Calculated properties

Calculations on NiZrO3 (R-3) (on the lattice of NiTiO3) with WC yield a maximum site-projected spin moment of 1.510 μ_B.

Calculations on FeTlO₃ (#148) (under +0.75% shear between [11̄00] and [112̄0]) with DFT (LDA) yield a maximum site-projected spin moment of 1.947 μ_B.

Calculations on KNiGaF₆ (#149) (parallel spins) with DFT (r2SCAN) yield a maximum site-projected spin moment of 1.778 μ_B.

Calculations on SrVF₆ (#166) with BLYP yield a maximum site-projected spin moment of 0.927 μ_B.

Calculations on NaTmSe₂ (#166) with hybrid DFT (HSE06) yield a maximum site-projected spin moment of 1.958 μ_B.

With HSE06+SOC, we obtain for Li2PbMnCl6 (P-1) (spins parallel) a maximum site-projected spin moment of 4.547 μ_B and a maximum absolute site-resolved orbital moment m_orb of 0.001 μ_B.

Calculations on CoGeF₄ (#15) (at 3 GPa) with hybrid DFT (HSE06) yield a maximum site-projected spin moment of 2.713 μ_B.

With LAK, we obtain for Na₃MoO₄ (#121) (in the unit cell of Na₃CrO₄) a maximum site-projected spin moment of 0.728 μ_B.

With mBJ, we obtain for H4MnO2Cl2 (C2/m) (+3% uniaxial strain along [001]) (remark: not the ground state) a maximum site-projected spin moment of 4.539 μ_B.

With DFT (r2SCAN), we obtain for VCu₃ (#221) a maximum site-projected spin moment of 2.378 μ_B.

Calculations on Ca₂CoZnO₂S₂ (#156) with DFT (r2SCAN) yield a maximum site-projected spin moment of 2.469 μ_B and a 50th-percentile optical transition energy of 6.774 eV.

With hybrid DFT (HSE06), we obtain for Mn₄Ir₃PtSn₄ (#215) (↑↑↓↓ spin order) a maximum site-projected spin moment of 4.179 μ_B.

With BEEF-vdW, we obtain for RaMnWO₆ (#149) (at 6 GPa) a maximum site-projected spin moment of 2.755 μ_B.

Calculations on Fe₄P₅O₁₃ (#2) with mBEEF (remark: not the ground state) yield a maximum site-projected spin moment of 4.115 μ_B.

Calculations on HfVPtS₆ (#8) with hybrid DFT (HSE06) yield a maximum site-projected spin moment of 1.148 μ_B.

Calculations on Mg₄HfZrFe₂Rh₈ (#139) with DFT-PBEsol yield a maximum site-projected spin moment of 3.150 μ_B.

Calculations on Cs₂LiCrBr₆ (#164) (parallel spins) with hybrid DFT (HSE06) yield a maximum site-projected spin moment of 3.023 μ_B.

Calculations on RaMnTeO6 (P312) (at 6 GPa) with hybrid DFT (HSE06) yield a maximum site-projected spin moment of 2.903 μ_B.

Calculations on FeO₂Br (#12) (in the unit cell of FeO₂I) with DFT-PBEsol yield a maximum site-projected spin moment of 3.696 μ_B.

Calculations on RuF2Br2 (Cmmm) with MS-PBEl (remark: not the ground state) yield a maximum site-projected spin moment of 1.549 μ_B.

Calculations on FePd₄Au (#47) (90° magnetic spiral) with hybrid DFT (HSE06) yield a maximum site-projected spin moment of 3.763 μ_B and a relative energy ΔE (FM start = 0) of 97.95 meV per Fe atom.

Calculations on A-gadolinium oxide (under +5.4% shear between [112̄0] and [11̄00]) with HLE17 yield a maximum site-projected spin moment of 6.646 μ_B.

Calculations on RuAlO3 (R-3) with hybrid DFT (HSE06) yield a maximum site-projected spin moment of 0.880 μ_B.

With HLE16, we obtain for TiNiCl6 (P-31m) a maximum site-projected spin moment of 1.332 μ_B.